Calculated properties

formula & case & functional & remark & elastic constant C$_{44}$ [GPa] & elastic constant C$_{55}$ [GPa] & elastic constant C$_{66}$ [GPa] \\
\hline
Al-doped polar orthorhombic HfO$_2$ (Pca2₁) with Al on 12.5% of cation sites and charge-compensating vacancies on 3.12% of O sites & σ = 0, Hf$_{28}$Al$_4$O$_{62}$ SQS (one configuration), monodomain, direction 1 = longest axis, direction 3 = +P defined from the fluorite structure & HSE06 & not checked against measurements; a more distorted form of the stress-free polar phase is lower & 85 & 28 & 85 \\
polar orthorhombic (Pca21) Hf0.5Zr0.5O2 with uncompensated vacancies on 4.69% of the O sites & stress-free, one quasi-random Hf16Zr16O61 cell, single domain, axis 1 the long one and 3 along the polarization as counted from fluorite & PBEsol & not checked against measurements & 85 & 89 & 127 \\